Calculations on a two-dimensional (2D) nanosheet of Bi2SSe2 (R3m) (N = 3 layers) with optB86b-vdW yield a calculated band gap of 0.30 eV.